Calculated properties

Au1 Hf1 Te3 Tl1 (P2$_1$/m), gold-197 Mössbauer spectra by r2SCAN+rVV10 => QS(Au) 0.43 mm/s, main component V$_{zz}$ of the EFG tensor at Au 3.77 ×10²¹ V/m², gold electric field gradient (EFG) asymmetry parameter 0.72